Calculated properties

HSE12s+SOC gives GaMg5Pt4 (C2/m) (remark: doubtful: it includes the strain energy of another functional's geometry) a mixing enthalpy with respect to P-3m1 Pt2Mg3 and P-3m1 Pt2Ga3 of -12.29 meV atom⁻¹.